otherwise H-covered Si(001)-2×1, strained by −1.5% in its plane, reaction Cl* + H* → HCl(g) (recombinative desorption) with one atom from each of two neighbouring top atoms that aren't dimerised (SiH-Cl and SiH-H), 2.29 nm² cell
functional: rev-vdW-DF2//r2SCAN+rVV10
remark: r2SCAN+rVV10 missed its lab check on barriers; a lower path may exist
activation barrier: 1.93 eV
reverse barrier (from the adsorbed products): 1.21 eV